1. NdOCl (001) (P4/nmm)/Ca4Al6O13 (100) (I-43m): r²SCAN+rVV10 interfacial work of separation 0.58 J m-2, shortest film–substrate distance 2.35 Å, interfacial dipole shift 0.88 eV
2. Pb (111)–Li2CO3 (001) interface: r²SCAN+rVV10 (remark: this method failed a lab check: a work of adhesion's change between two substrates) interfacial work of separation 0.29 J m-2, W_ad (capped at 2γ_metal) 0.29 J m-2, Young's contact angle 113 deg